Relaxed structures from a DFT study of Y on Al's site in Al7BN8 (Cm)

They can include metastable forms and reference structures, such as a clean host or a free molecule. Learned potentials proposed many of the starting structures, and made any amorphous part.

A periodic cell (Al41B6N48Y, charge -4), relaxed in r2SCAN with forces of up to 0.41 eV/Å left:
96
Lattice="9.7657 0 0.0055 4.8829 -9.1373 0.0027 -0.0177 0 -10.5579" pbc="T T T"
Al 4.885 -3.082 -10.545
N 7.996 -3.057 -10.494
Al 9.862 -3.03 -10.526
N 10.317 -7.618 -9.657
Al 12.247 -7.594 -9.695
Al 2.483 -4.604 -9.693
N 5.225 -7.64 -9.637
Y 7.426 -7.571 -9.588
N 5.52 -4.582 -9.636
Al 7.464 -4.628 -9.558
N 10.392 -4.551 -9.647
N 5.493 -1.592 -9.598
Al 7.359 -1.589 -9.583
Al 2.494 -1.542 -9.636
N 10.369 -1.481 -9.624
N 3.058 -4.692 -7.877
Al 4.985 -4.575 -7.855
Al 9.716 -4.626 -7.896
Al 4.884 -7.598 -7.826
Al 9.778 -7.563 -7.826
N 12.748 -7.485 -7.84
N 7.915 -1.558 -7.76
N 3.016 -1.461 -7.775
Al 4.922 -1.497 -7.831
Al 9.827 -1.541 -7.833
N 7.848 -4.191 -7.671
N 7.945 -7.924 -7.466
Al 7.473 -6.055 -7.098
B 12.225 -6.091 -7.059
N 10.415 -9.121 -6.979
N 5.57 -6.098 -7.001
N 10.601 -6.07 -7.019
Al 2.482 -3.121 -6.98
N 10.403 -3.084 -7.007
N 5.664 -2.999 -6.984
N 0.785 -0.021 -6.984
Al 12.244 -9.074 -6.94
B 7.333 -2.95 -6.943
B 2.47 -0.044 -6.886
N 12.752 -6.092 -5.613
N 7.865 -2.967 -5.36
Al 9.766 -9.128 -5.255
Al 4.853 -6.094 -5.256
N 8.032 -6.063 -5.285
Al 9.914 -6.084 -5.262
Al 9.769 -3.065 -5.277
N 2.977 -0.094 -5.3
N 12.884 -9.074 -5.201
N 3.11 -3.119 -5.237
Al 4.977 -3.037 -5.249
Al 0.105 -0.006 -5.238
N 5.526 -7.608 -4.375
Al 7.399 -7.586 -4.405
N 10.401 -7.627 -4.358
N 5.508 -4.57 -4.384
Al 7.377 -4.564 -4.424
N 10.411 -4.549 -4.357
Al 12.335 -7.48 -4.266
Al 2.568 -4.708 -4.286
Al 2.474 -1.633 -4.336
N 10.359 -1.563 -4.342
N 5.489 -1.498 -4.339
Al 7.372 -1.447 -4.323
Al 4.871 -7.568 -2.614
Al 9.867 -7.613 -2.579
N 7.945 -7.503 -2.574
N 7.935 -4.652 -2.628
Al 4.865 -4.618 -2.618
Al 9.861 -4.574 -2.587
Al 4.929 -1.569 -2.566
Al 9.818 -1.504 -2.562
N 3.02 -1.637 -2.533
N 7.914 -1.47 -2.491
N 12.762 -7.969 -2.404
N 2.991 -4.243 -2.425
Al 12.335 -6.099 -1.917
B 7.381 -6.019 -1.8
Al 2.5 0.001 -1.755
N 5.531 -9.107 -1.721
N 5.72 -6.087 -1.746
N 10.463 -6.092 -1.744
N 5.532 -3.09 -1.718
Al 7.378 -3.106 -1.683
B 2.466 -3.002 -1.696
N 10.558 -3.011 -1.711
N 5.692 -0.055 -1.744
B 7.332 -0.087 -1.7
N 7.948 -5.896 -0.407
N 12.847 -6.085 -0.068
N 3 -3.052 -0.092
N 3.23 -0.201 -0.094
N 7.814 -0.076 -0.087
Al 4.944 -6.076 -0.014
Al 9.779 -6.042 -0.011
Al 5.057 -0.067 0.003
Al 9.701 -0.014 -0.011

A periodic cell (Al41B6N48Y, charge -3, atomic moments summing to 0.4 μB), relaxed in r2SCAN with forces of up to 0.35 eV/Å left:
96
Lattice="9.7657 0 0.0055 4.8829 -9.1373 0.0027 -0.0177 0 -10.5579" pbc="T T T"
Al 9.753 -6.042 -10.547
Al 4.901 -3.075 -10.542
N 8.018 -3.052 -10.504
Al 9.884 -3.036 -10.528
Al 12.258 -7.593 -9.665
Al 2.493 -4.608 -9.666
Al 2.514 -1.551 -9.652
N 5.244 -7.642 -9.639
Y 7.448 -7.587 -9.585
N 10.332 -7.618 -9.649
N 5.528 -4.576 -9.639
Al 7.472 -4.621 -9.566
N 10.406 -4.553 -9.64
N 5.514 -1.587 -9.605
Al 7.378 -1.583 -9.597
N 10.389 -1.485 -9.631
Al 5.001 -4.57 -7.858
Al 9.726 -4.63 -7.893
Al 4.901 -7.602 -7.829
Al 9.789 -7.557 -7.82
N 12.767 -7.476 -7.806
N 3.072 -4.702 -7.844
N 7.929 -1.557 -7.773
N 3.031 -1.464 -7.791
Al 4.936 -1.493 -7.84
Al 9.841 -1.543 -7.841
N 7.856 -4.195 -7.678
N 7.955 -7.921 -7.462
Al 7.491 -6.056 -7.104
N 10.425 -9.12 -6.98
N 5.588 -6.097 -7.015
N 10.627 -6.069 -6.997
B 12.237 -6.089 -7.023
Al 2.489 -3.108 -6.991
N 10.411 -3.085 -7.009
N 5.676 -2.997 -6.988
B 7.337 -2.954 -6.954
N 0.799 -0.021 -6.987
Al 12.252 -9.086 -6.95
B 2.474 -0.038 -6.89
N 12.779 -6.093 -5.521
N 7.867 -2.973 -5.363
Al 9.765 -9.131 -5.262
Al 4.899 -6.091 -5.289
N 8.033 -6.061 -5.284
Al 9.908 -6.083 -5.26
N 3.118 -3.098 -5.25
Al 9.768 -3.059 -5.285
Al 4.988 -3.031 -5.255
N 2.979 -0.089 -5.301
N 12.893 -9.095 -5.213
Al 0.116 -0.008 -5.244
N 5.52 -7.597 -4.373
Al 7.402 -7.585 -4.41
N 10.401 -7.628 -4.357
N 5.503 -4.576 -4.381
Al 7.38 -4.563 -4.429
N 10.408 -4.545 -4.356
Al 12.307 -7.551 -4.309
Al 2.541 -4.635 -4.33
Al 2.481 -1.622 -4.342
N 10.367 -1.563 -4.344
N 5.498 -1.496 -4.341
Al 7.379 -1.458 -4.33
Al 4.938 -7.604 -2.598
Al 9.856 -7.607 -2.58
N 7.942 -7.512 -2.579
Al 4.926 -4.576 -2.605
N 7.93 -4.646 -2.629
Al 9.85 -4.579 -2.586
Al 4.948 -1.554 -2.569
Al 9.838 -1.516 -2.565
N 3.031 -4.33 -2.469
N 3.036 -1.674 -2.539
N 7.932 -1.436 -2.496
N 12.805 -7.88 -2.448
N 5.705 -6.081 -1.758
Al 12.304 -6.1 -1.821
B 7.379 -6.011 -1.799
Al 2.523 -0.023 -1.757
N 5.721 -0.029 -1.756
N 5.555 -9.128 -1.716
N 10.453 -6.092 -1.733
N 5.555 -3.066 -1.714
Al 7.4 -3.083 -1.684
B 2.484 -3.039 -1.711
N 10.585 -3.034 -1.721
B 7.351 -0.05 -1.714
N 7.938 -5.9 -0.406
N 3.015 -3.077 -0.111
N 3.259 -0.212 -0.105
N 7.83 -0.054 -0.106
Al 4.959 -6.076 -0.005
N 12.858 -6.087 -0.034
Al 5.084 -0.062 -0.001
Al 9.718 -0.018 -0.007

A periodic cell (Al41B6N48Y), relaxed in r2SCAN with forces of up to 0.32 eV/Å left:
96
Lattice="9.7657 0 0.0055 4.8829 -9.1373 0.0027 -0.0177 0 -10.5579" pbc="T T T"
N 12.848 -6.083 -10.549
N 8.024 -3 -10.526
Al 9.903 -3.034 -10.536
Al 7.396 -4.555 -9.755
Al 2.528 -4.587 -9.651
N 10.455 -4.559 -9.674
Al 2.485 -1.536 -9.66
N 5.284 -7.624 -9.627
N 10.283 -7.563 -9.618
Al 12.231 -7.563 -9.634
Y 7.493 -7.517 -9.565
N 5.502 -4.54 -9.648
N 5.501 -1.555 -9.609
Al 7.358 -1.551 -9.624
N 10.357 -1.48 -9.624
N 8.091 -5.102 -8.172
Al 9.848 -4.674 -7.932
Al 5.017 -4.585 -7.856
Al 4.908 -1.49 -7.861
Al 4.898 -7.614 -7.829
Al 9.859 -7.627 -7.768
N 12.766 -7.484 -7.774
N 3.084 -4.704 -7.796
N 3.014 -1.454 -7.791
Al 9.848 -1.549 -7.84
N 7.892 -1.63 -7.736
N 8.001 -7.903 -7.457
N 5.556 -6.111 -6.981
N 10.649 -6.101 -6.983
B 12.232 -6.097 -6.965
Al 2.469 -3.095 -6.997
N 10.374 -3.114 -7.034
N 5.735 -2.989 -6.982
N 0.803 -0.019 -6.992
N 5.556 -0.032 -6.959
Al 12.258 -9.084 -6.934
Al 7.405 -6.211 -6.934
B 2.478 -0.045 -6.894
B 7.199 -2.634 -6.781
N 12.764 -6.093 -5.376
N 7.834 -2.967 -5.429
Al 4.886 -6.094 -5.268
Al 9.896 -6.082 -5.253
N 3.108 -3.058 -5.271
Al 9.757 -3.047 -5.306
N 2.965 -0.067 -5.297
Al 5.012 -9.136 -5.237
N 12.901 -9.118 -5.222
N 8.02 -6.063 -5.222
Al 4.966 -3.033 -5.23
Al 4.86 -0.008 -5.25
N 5.505 -7.587 -4.352
Al 7.385 -7.588 -4.355
N 10.38 -7.637 -4.362
N 5.482 -4.577 -4.373
Al 7.349 -4.56 -4.412
Al 2.493 -4.545 -4.37
N 10.381 -4.526 -4.379
N 10.35 -1.565 -4.355
Al 12.259 -7.628 -4.343
Al 2.464 -1.598 -4.342
N 5.498 -1.502 -4.335
Al 7.37 -1.438 -4.305
Al 4.968 -7.613 -2.575
Al 9.834 -7.594 -2.587
N 7.922 -4.598 -2.629
Al 9.832 -4.554 -2.608
Al 4.962 -4.54 -2.585
Al 4.941 -1.529 -2.564
Al 9.842 -1.507 -2.568
N 12.815 -7.736 -2.51
N 7.925 -7.494 -2.544
N 3.05 -4.436 -2.537
N 3.029 -1.688 -2.539
N 7.931 -1.369 -2.497
N 10.601 -9.125 -1.751
N 5.702 -6.068 -1.756
N 10.45 -6.074 -1.775
B 7.373 -6.023 -1.803
N 5.544 -9.13 -1.706
B 12.217 -9.126 -1.717
Al 12.275 -6.078 -1.723
B 2.467 -3.05 -1.728
N 5.555 -3.032 -1.71
Al 7.396 -3.02 -1.705
N 10.594 -3.038 -1.739
Al 2.508 -0.027 -1.738
N 7.96 -5.871 -0.407
N 12.7 -9.133 -0.102
Al 9.816 -6.008 -0.056
N 3.008 -3.066 -0.135
N 3.226 -0.171 -0.078
Al 14.602 -9.134 0.006
Al 4.96 -6.071 -0.003
Al 4.893 -3.036 0.002
Al 5.064 -0.024 0.004

A periodic cell (Al104B15N120Y), relaxed in r2SCAN:
240
Lattice="9.7746 -9.1373 5.2844 -9.7746 -9.1373 -5.2844 4.8652 -9.1373 -10.5552" pbc="T T T"
Al 0.052 -22.862 -13.138
Al 0.063 -19.812 -13.132
N -1.847 -19.725 -13.08
Al -4.89 -16.744 -13.103
Al 0.094 -16.793 -13.044
N -1.766 -17.03 -12.734
N 0.815 -21.342 -12.288
N 0.869 -15.26 -12.265
N -4.224 -15.24 -12.261
B -2.401 -18.298 -12.166
N 0.68 -18.33 -12.242
Al -2.371 -15.34 -12.2
N 2.974 -21.321 -10.679
N 2.979 -15.237 -10.665
N -1.953 -12.114 -10.692
N 3.079 -24.34 -10.552
N -1.925 -18.34 -10.563
Al -0.024 -12.187 -10.586
Al 0.116 -21.328 -10.533
Al -0.025 -18.3 -10.537
N 3.134 -18.28 -10.526
Al -4.901 -15.233 -10.55
N -1.762 -15.204 -10.478
Al 0.115 -15.231 -10.531
N 3.105 -12.19 -10.55
Al 2.482 -19.772 -9.65
Al 2.475 -13.677 -9.652
N 0.583 -10.695 -9.652
Al 2.467 -10.701 -9.656
N 5.265 -25.909 -9.627
Al 2.481 -22.864 -9.638
N 5.502 -22.818 -9.646
N 0.611 -19.79 -9.625
N 5.479 -19.824 -9.629
N 0.596 -16.785 -9.636
Al 2.478 -16.791 -9.649
N -4.281 -16.728 -9.63
Al -2.396 -16.73 -9.614
N 5.487 -16.728 -9.633
N -4.295 -13.722 -9.635
Al -2.425 -13.722 -9.632
N 0.586 -13.67 -9.646
N 5.48 -13.733 -9.638
N 5.484 -10.638 -9.643
N 8.083 -23.354 -8.151
Al 5.009 -22.857 -7.857
Al 0.065 -19.817 -7.854
Al 4.914 -19.746 -7.87
Al 0.059 -16.741 -7.858
Al 4.936 -16.748 -7.862
Al 9.833 -16.746 -7.859
Al -4.829 -13.695 -7.851
Al 0.056 -13.71 -7.865
Al 4.941 -13.69 -7.863
Al -4.839 -10.667 -7.853
Al 4.954 -10.665 -7.857
Al 0.066 -10.649 -7.864
N 3.069 -22.96 -7.8
Al 9.827 -19.836 -7.842
N 3.022 -19.673 -7.802
N 3.022 -16.879 -7.807
N -1.857 -16.625 -7.778
N 7.917 -16.616 -7.806
N -1.861 -13.811 -7.799
N 7.909 -13.846 -7.797
N 3.024 -13.578 -7.814
N -6.748 -10.818 -7.846
N 3.024 -10.778 -7.817
N -1.847 -10.529 -7.787
N 2.99 -7.48 -7.769
N 7.872 -19.906 -7.728
N 10.367 -21.391 -7.03
N 0.661 -21.325 -6.994
Al 2.496 -21.328 -6.991
N 5.722 -21.253 -6.976
N 0.807 -18.276 -7.016
B 2.436 -18.273 -7
N 5.528 -18.256 -6.993
N 10.56 -18.292 -7.017
Al 7.363 -18.198 -6.957
N -4.073 -15.228 -7.017
B -2.443 -15.233 -6.991
N 0.644 -15.224 -7.007
Al 2.484 -15.226 -7.002
N 5.699 -15.224 -7.021
B 7.333 -15.215 -7.002
N 10.411 -15.238 -6.996
B -7.325 -12.201 -7.014
N -4.239 -12.178 -6.996
Al -2.398 -12.175 -6.976
N 0.811 -12.179 -7.027
B 2.445 -12.172 -7.012
N 5.532 -12.184 -7
Al 7.375 -12.2 -6.974
N -4.049 -9.132 -7.034
B -2.433 -9.126 -7.001
N 0.643 -9.142 -6.991
Al 2.482 -9.144 -6.974
N 5.692 -9.143 -6.992
B 7.19 -20.915 -6.773
N 2.966 -18.278 -5.415
N 12.706 -18.296 -5.415
N -1.916 -15.227 -5.402
N 7.87 -15.229 -5.401
N -6.793 -12.23 -5.417
N 2.97 -12.169 -5.435
N -6.562 -9.312 -5.369
N -1.928 -9.128 -5.39
N 2.975 -6.092 -5.391
N 3.117 -21.325 -5.262
Al 0.111 -18.275 -5.26
Al 4.862 -18.262 -5.276
Al 9.898 -18.267 -5.25
Al 14.601 -18.292 -5.286
Al -0.018 -15.226 -5.289
N 3.127 -15.228 -5.283
Al 5.005 -15.225 -5.266
Al 9.774 -15.232 -5.271
Al -4.896 -12.187 -5.277
N -1.752 -12.182 -5.26
Al 0.121 -12.178 -5.27
Al 4.87 -12.186 -5.287
Al -4.723 -9.179 -5.28
Al -0.021 -9.133 -5.275
N 3.13 -9.138 -5.253
Al 0.122 -6.101 -5.257
Al 4.973 -21.31 -5.218
N 8.013 -18.254 -5.242
N 8.015 -12.197 -5.247
Al 5.009 -9.147 -5.242
N 0.6 -19.82 -4.361
Al 2.475 -19.832 -4.382
Al -2.395 -16.785 -4.368
N 5.501 -16.772 -4.371
Al 7.379 -16.761 -4.355
N 0.599 -16.724 -4.373
Al 2.481 -16.718 -4.393
N 10.397 -16.728 -4.353
Al 12.296 -16.718 -4.364
N -4.275 -13.686 -4.361
Al -2.394 -13.671 -4.371
N 0.603 -13.727 -4.383
Al 2.482 -13.72 -4.425
N 5.505 -13.68 -4.38
Al 7.381 -13.684 -4.365
Al -7.268 -10.687 -4.384
Al -2.378 -10.7 -4.357
N 0.607 -10.633 -4.364
Al 2.49 -10.627 -4.372
Al 2.493 -7.651 -4.362
Al -2.434 -7.577 -4.359
N 0.615 -7.644 -4.359
N 0.601 -4.547 -4.359
Al 2.481 -4.543 -4.367
N 5.486 -19.757 -4.348
Al 7.363 -19.705 -4.309
N 10.379 -13.733 -4.345
N -4.245 -10.707 -4.349
N 5.477 -10.703 -4.345
Al 7.359 -10.738 -4.318
Y -7.167 -7.553 -4.283
N -4.371 -7.579 -4.346
Al -4.785 -4.685 -2.661
Al 0.072 -16.76 -2.589
Al 9.859 -16.761 -2.578
Al 4.952 -16.741 -2.596
N 3.04 -16.647 -2.576
N 3.042 -13.77 -2.631
Al 0.074 -13.691 -2.6
Al 4.958 -13.708 -2.609
Al 9.839 -13.694 -2.572
Al 0.083 -10.679 -2.582
Al 4.946 -10.651 -2.572
Al 0.071 -7.61 -2.585
Al 4.953 -7.629 -2.571
Al 0.074 -4.587 -2.576
N -1.853 -16.885 -2.525
N 7.941 -16.877 -2.52
N -1.843 -13.581 -2.533
N 7.93 -13.58 -2.518
N -1.826 -10.802 -2.521
N 7.922 -10.802 -2.493
N 3.031 -10.521 -2.522
N 3.038 -7.745 -2.517
N -1.845 -7.512 -2.526
N -1.831 -4.708 -2.523
N 3.031 -4.458 -2.527
Al 2.5 -18.306 -1.752
N 0.81 -15.219 -1.762
B 2.487 -15.165 -1.8
N 5.572 -15.229 -1.767
N 0.654 -18.277 -1.723
Al -2.392 -15.227 -1.722
Al 7.401 -15.229 -1.711
N 10.591 -15.22 -1.726
B 12.219 -15.237 -1.701
B -2.423 -12.196 -1.723
N 0.67 -12.188 -1.719
Al 2.512 -12.176 -1.72
N 5.709 -12.182 -1.74
B 7.345 -12.18 -1.71
Al -2.359 -9.165 -1.697
N 0.823 -9.141 -1.737
B 2.452 -9.142 -1.724
N 5.539 -9.142 -1.708
Al 7.38 -9.145 -1.692
B -2.414 -6.112 -1.701
N 0.659 -6.102 -1.715
Al 2.498 -6.101 -1.703
Al -2.41 -3.077 -1.72
N 0.819 -3.052 -1.74
N 3.06 -15.046 -0.397
Al 4.919 -15.164 -0.058
N 7.882 -12.174 -0.12
N 2.977 -9.139 -0.106
Al 0.073 -15.208 -0.007
N 8.02 -15.248 0.024
Al 0.004 -12.186 -0.006
Al 5.031 -12.182 0.018
Al 9.771 -12.18 0.003
N 3.15 -12.147 0.022
Al 0.139 -9.135 0.02
Al 4.876 -9.139 0.007
N 8.011 -9.141 0.033
Al 0.004 -6.095 0.003
N 3.138 -6.103 0.021
Al 5.014 -6.094 0.026
Al 0.123 -3.051 0.015
Al 2.529 -13.701 0.804
N 5.588 -13.714 0.872
Al 7.43 -13.733 0.903
Al 2.485 -10.691 0.919
N 5.484 -10.633 0.935
Al 7.374 -10.633 0.919
Al 2.498 -7.584 0.91
N 5.499 -7.643 0.92
Al 2.495 -4.618 0.911
Al 9.835 -10.657 2.703
N 7.911 -10.554 2.761
B 7.33 -9.153 3.562

A periodic cell (Al41B6N48Y, charge -2), relaxed in r2SCAN with forces of up to 0.16 eV/Å left:
96
Lattice="9.7657 0 0.0055 4.8829 -9.1373 0.0027 -0.0177 0 -10.5579" pbc="T T T"
Al 4.933 -6.071 -10.55
N 12.839 -6.115 -10.536
Al 4.899 -3.022 -10.543
Al 9.893 -3.025 -10.528
N 8.021 -2.949 -10.515
Al 9.656 -0.003 -10.517
N 10.446 -4.555 -9.672
Al 7.403 -4.518 -9.743
Al 12.311 -7.685 -9.564
N 5.294 -7.613 -9.638
N 10.295 -7.569 -9.615
Al 2.524 -4.603 -9.643
N 5.503 -4.538 -9.643
Al 2.503 -1.532 -9.648
N 5.526 -1.546 -9.613
N 10.389 -1.492 -9.632
Y 7.486 -7.525 -9.535
Al 7.427 -1.413 -9.54
N 8.085 -5.14 -8.181
Al 4.817 -7.675 -7.85
Al 9.826 -4.641 -7.924
Al 4.956 -1.51 -7.856
Al 9.752 -1.494 -7.864
Al 9.917 -7.622 -7.759
N 3.071 -4.627 -7.797
Al 4.989 -4.603 -7.848
N 3.053 -1.431 -7.783
N 12.724 -7.276 -7.682
N 7.868 -1.947 -7.689
N 8.047 -7.894 -7.439
Al 12.358 -9.115 -7.174
N 5.545 -6.143 -6.993
N 10.618 -6.047 -6.961
N 10.369 -3.074 -7.034
Al 2.458 -3.044 -6.996
N 0.862 -0.02 -6.983
N 5.614 -0.045 -6.984
Al 7.397 -6.224 -6.921
B 12.221 -6.028 -6.949
N 5.681 -3.048 -6.938
B 2.511 -0.032 -6.893
B 7.177 -2.769 -6.74
N 7.815 -3.025 -5.357
N 12.906 -9.132 -5.326
Al 4.878 -6.1 -5.276
N 12.758 -6.044 -5.348
N 3.084 -3.05 -5.251
Al 9.741 -3.042 -5.31
N 2.993 -0.071 -5.286
Al 0.127 -0.002 -5.266
Al 4.893 -0.009 -5.286
N 8.001 -6.062 -5.199
Al 9.877 -6.067 -5.249
Al 4.938 -3.045 -5.215
N 5.509 -7.596 -4.356
Al 7.389 -7.602 -4.353
N 10.381 -7.63 -4.386
Al 12.266 -7.634 -4.427
N 5.465 -4.589 -4.351
Al 7.333 -4.572 -4.365
N 10.364 -4.518 -4.358
N 10.352 -1.558 -4.354
N 5.494 -1.504 -4.35
Al 7.371 -1.441 -4.37
Al 2.476 -4.533 -4.345
Al 2.461 -1.586 -4.333
N 12.814 -7.717 -2.594
Al 4.962 -7.619 -2.58
Al 9.835 -7.596 -2.607
N 7.912 -4.61 -2.591
Al 9.824 -4.553 -2.587
Al 4.951 -4.542 -2.568
Al 4.938 -1.524 -2.579
Al 9.835 -1.497 -2.57
N 7.927 -1.378 -2.568
N 7.927 -7.492 -2.541
N 3.041 -4.434 -2.513
N 3.026 -1.685 -2.53
N 10.579 -9.123 -1.792
B 12.226 -9.122 -1.787
N 10.446 -6.082 -1.773
B 7.379 -6.003 -1.772
N 5.542 -9.127 -1.692
N 5.695 -6.068 -1.747
Al 12.275 -6.107 -1.718
B 2.472 -3.054 -1.711
N 5.553 -3.025 -1.713
Al 7.398 -2.987 -1.693
N 10.589 -3.034 -1.733
Al 2.506 -0.021 -1.718
N 7.961 -5.875 -0.379
N 12.684 -9.119 -0.307
N 3.021 -3.071 -0.13
N 3.238 -0.157 -0.067
Al 9.83 -6.022 -0.04
Al 5.09 -0.021 -0.004

A periodic cell (Al41B6N48Y), relaxed in HSE06 with forces of up to 0.20 eV/Å left:
96
Lattice="9.7657 0 0.0055 4.8829 -9.1373 0.0027 -0.0177 0 -10.5579" pbc="T T T"
N 12.849 -6.084 -10.549
N 8.023 -3 -10.525
Al 9.903 -3.032 -10.536
Al 7.397 -4.559 -9.759
Al 2.529 -4.587 -9.65
N 10.455 -4.559 -9.678
Al 2.487 -1.534 -9.661
N 5.301 -7.626 -9.627
N 10.277 -7.564 -9.62
Al 12.231 -7.562 -9.633
Y 7.496 -7.522 -9.567
N 5.5 -4.54 -9.646
N 5.499 -1.556 -9.611
Al 7.357 -1.552 -9.623
N 10.357 -1.477 -9.624
N 8.092 -5.111 -8.175
Al 9.851 -4.678 -7.935
Al 5.021 -4.585 -7.853
Al 4.909 -1.489 -7.862
Al 4.903 -7.611 -7.83
Al 9.861 -7.625 -7.769
N 12.768 -7.477 -7.771
N 3.086 -4.71 -7.794
Al 9.855 -1.551 -7.837
N 3.014 -1.449 -7.789
N 7.894 -1.632 -7.731
N 7.997 -7.909 -7.472
N 5.557 -6.11 -6.98
N 10.655 -6.103 -6.982
B 12.234 -6.098 -6.966
Al 2.469 -3.095 -6.998
N 10.375 -3.117 -7.035
N 5.74 -2.984 -6.98
N 0.808 -0.018 -6.991
N 5.556 -0.03 -6.962
Al 12.258 -9.081 -6.933
Al 7.405 -6.219 -6.935
B 2.482 -0.038 -6.894
B 7.2 -2.627 -6.782
N 12.76 -6.093 -5.381
N 7.829 -2.962 -5.436
Al 4.883 -6.093 -5.269
Al 9.897 -6.081 -5.253
N 3.107 -3.058 -5.272
Al 9.754 -3.046 -5.309
N 2.959 -0.069 -5.303
Al 4.855 -0.007 -5.254
N 12.901 -9.116 -5.223
N 8.019 -6.06 -5.223
Al 4.966 -3.031 -5.231
Al 0.132 0.001 -5.239
N 5.504 -7.586 -4.353
Al 7.385 -7.585 -4.357
N 10.377 -7.637 -4.363
N 5.479 -4.576 -4.373
Al 7.347 -4.56 -4.411
Al 2.491 -4.543 -4.369
N 10.377 -4.524 -4.377
N 10.346 -1.566 -4.354
Al 12.259 -7.629 -4.342
Al 2.462 -1.601 -4.341
N 5.495 -1.499 -4.336
Al 7.368 -1.434 -4.304
Al 4.971 -7.615 -2.575
Al 9.835 -7.594 -2.586
N 7.918 -4.606 -2.625
Al 9.831 -4.556 -2.605
Al 4.963 -4.54 -2.584
Al 4.941 -1.531 -2.565
Al 9.843 -1.507 -2.566
N 12.816 -7.741 -2.505
N 7.925 -7.487 -2.542
N 3.047 -4.431 -2.532
N 3.027 -1.693 -2.535
N 7.928 -1.362 -2.493
N 10.605 -9.126 -1.752
N 5.705 -6.069 -1.753
N 10.449 -6.075 -1.772
B 7.374 -6.021 -1.798
N 5.548 -9.13 -1.703
B 12.217 -9.125 -1.716
Al 12.274 -6.078 -1.723
B 2.466 -3.05 -1.73
N 5.556 -3.032 -1.71
Al 7.397 -3.021 -1.703
N 10.597 -3.039 -1.738
Al 2.51 -0.026 -1.739
N 7.951 -5.889 -0.403
N 12.697 -9.132 -0.106
Al 9.811 -6.009 -0.054
N 3.004 -3.065 -0.141
N 3.222 -0.16 -0.075
Al 14.6 -9.132 0.006
Al 4.963 -6.072 0.001
Al 4.892 -3.037 0.001
Al 5.064 -0.024 0.002

A periodic cell (Al41B6N48Y, charge +1, net moment 1 μB), relaxed in HSE06 with forces of up to 0.16 eV/Å left:
96
Lattice="9.7657 0 0.0055 4.8829 -9.1373 0.0027 -0.0177 0 -10.5579" pbc="T T T"
N 8.023 -3.013 -10.524
Al 9.905 -3.032 -10.544
Al 7.386 -4.563 -9.769
Al 2.533 -4.585 -9.66
N 10.456 -4.561 -9.685
Al 2.474 -1.522 -9.672
N 5.348 -7.622 -9.621
N 10.272 -7.563 -9.618
Al 12.241 -7.565 -9.647
N 5.5 -4.54 -9.646
N 5.491 -1.554 -9.612
Al 7.354 -1.553 -9.632
N 10.349 -1.481 -9.627
Y 7.546 -7.47 -9.5
N 8.114 -5.213 -8.224
Al 9.856 -4.689 -7.946
Al 5.003 -4.583 -7.861
Al 4.907 -1.495 -7.864
Al 4.892 -7.617 -7.839
Al 9.964 -7.614 -7.775
N 12.76 -7.482 -7.777
N 3.08 -4.71 -7.796
Al 9.834 -1.569 -7.849
N 2.998 -1.446 -7.785
N 7.882 -1.641 -7.733
N 8.005 -7.948 -7.35
N 5.545 -6.113 -6.985
N 10.663 -6.093 -6.973
B 12.244 -6.09 -6.961
Al 2.456 -3.106 -6.997
N 10.362 -3.127 -7.041
N 5.737 -2.989 -6.981
N 0.8 -0.037 -7
N 5.556 -0.032 -6.963
Al 12.265 -9.092 -6.934
Al 7.371 -6.157 -6.901
B 2.431 -0.133 -6.908
B 7.19 -2.619 -6.773
N 12.758 -6.089 -5.384
N 7.827 -2.964 -5.436
Al 4.876 -6.092 -5.264
N 3.105 -3.049 -5.276
Al 9.754 -3.042 -5.309
N 2.971 -0.045 -5.347
Al 5.005 -9.136 -5.238
N 12.897 -9.117 -5.224
N 8.031 -6.06 -5.226
Al 9.913 -6.074 -5.242
Al 4.966 -3.033 -5.23
Al 4.88 -0.008 -5.248
N 5.504 -7.588 -4.36
Al 7.378 -7.576 -4.354
N 10.379 -7.636 -4.363
N 5.482 -4.578 -4.376
Al 7.349 -4.553 -4.399
Al 2.492 -4.535 -4.366
N 10.378 -4.517 -4.376
N 10.356 -1.558 -4.36
Al 12.261 -7.628 -4.339
Al 2.465 -1.599 -4.337
N 5.494 -1.5 -4.336
Al 7.368 -1.434 -4.298
Al 4.967 -7.616 -2.578
Al 9.838 -7.593 -2.586
N 7.925 -7.484 -2.553
N 7.921 -4.618 -2.615
Al 9.837 -4.552 -2.605
Al 4.963 -4.539 -2.585
Al 4.945 -1.528 -2.561
Al 9.847 -1.501 -2.567
N 12.815 -7.741 -2.507
N 3.049 -4.423 -2.533
N 3.031 -1.673 -2.532
N 7.931 -1.363 -2.492
N 5.707 -6.071 -1.764
N 10.453 -6.074 -1.773
B 7.364 -6.037 -1.817
N 5.548 -9.126 -1.706
N 10.605 -9.123 -1.747
B 12.22 -9.123 -1.717
Al 12.281 -6.075 -1.726
B 2.465 -3.045 -1.732
N 5.558 -3.032 -1.712
Al 7.397 -3.021 -1.705
N 10.601 -3.034 -1.743
Al 2.507 -0.008 -1.725
N 7.933 -5.929 -0.408
N 12.706 -9.131 -0.105
Al 9.821 -6.006 -0.064
N 3.002 -3.053 -0.143
Al 14.617 -9.125 0.007
Al 4.978 -6.078 -0.006
N 12.878 -6.085 0.007
Al 4.89 -3.037 -0.004
N 3.205 -0.116 -0.046
Al 5.053 -0.026 -0.001
